formula, system, method, remark, result
amorphous InGaZnO4, "O atom (of a hydroxyl; neighbours Ga at 2.11 Å (which has 5 O), Zn at 2.11 Å (6 O), In at 2.19 Å (5 O); H at 0.969 Å; 0.97 Å from the defect) at interstitial H (charge +1; as a hydroxyl; nearest metals Ga at 2.6 Å, In at 2.6 Å, Zn at 2.6 Å, Zn at 2.9 Å and Ga at 3.2 Å)", LAK with a full core hole on r2SCAN geometries, such values missed their lab check; a learned potential made the glass; includes a lasting rearrangement of the glass, O K-edge onset energy relative to that of the same atom in the defect-free cell 1.83 eV; O K-edge XAS spectral centroid relative to that of the same atom in the absence of the defect 0.77 eV
amorphous SiO2 with 4.1 OH per nm², "O atom (in a molecule with no bond to the surface; bonded to S; accepting an H bond from O; one of 2 alike) of intact adsorbed MeSO3H, coverage 0.69 per nm²", PBEsol ΔSCF on r2SCAN+rVV10 geometries, "not checked against measurements; one small patch, and a learned potential made the glass; the surface is metastable, as it has a lower form", core-level shift (CLS) of O 1s with respect to O bound to S in the free methanesulfonic acid molecule -0.64 eV